DFT results

Formula & Space group & Case & Method & Lowest zone-center optical phonon frequency (negative if imaginary) [1/cm] \\
\hline
EuCdSTe & R3m, no. 160 & - & PET-OMat-S (machine-learned potential) & 44.80 \\
W3Ru2Al3 & Pmm2 & - & PET-OMat-S (machine-learned potential) & -85.58 \\
In3AlO6 & Cm & - & MACE-MPA-0+D3(BJ) (machine-learned potential) & 55.52 \\
ordered In$_{0.75}$Ga$_{0.25}$P$_{0.25}$Sb$_{0.75}$ & Pmm2, no. 25 & (001) biaxial strain, ε = +1.5% & MACE-MPA-0 (machine-learned potential) & 43.41 \\
ZrNbN$_2$ & P4/mmm, no. 123 & (001) biaxial strain, ε = +3.6% & DFT-PBE & 118.8 \\
SnS$_2$ & Pa-3, no. 205 & - & optB88-vdW & -55.61 \\
GeCSe$_4$ & C2, no. 5 & - & SevenNet-l3i5 (machine-learned potential) & -92.99 \\
trigonal Te & P3$_1$21, no. 152 & (11-20) biaxial strain, ε = +1.5% & r2SCAN+D3(BJ) & 84.20 \\
Pt$_3$IrAl$_4$ & R3, no. 146 & - & PET-OMat-S (machine-learned potential) & 87.09 \\
MnFe$_3$ & Cmmm, no. 65 & - & SevenNet-l3i5 (machine-learned potential) & -130.4 \\
B2 RuAl & Pm-3m & -1.2% biaxial strain in the (001) plane & MACE-MPA-0 (machine-learned potential) & 297.2 \\
MgSiP2 & P3m1 & on the lattice of MgSiAs2 & PET-OMat-S (machine-learned potential) & 115.8 \\